{"formula": "PPbPd5", "sg": "P4/mmm, #123", "xc": "DFT (PBEsol)", "bulk modulus B [GPa]": 169}
{"formula": "RbS4Sc2Tl", "sg": "P-6m2, #187", "xc": "DFT (PBEsol)", "bulk modulus B [GPa]": 55}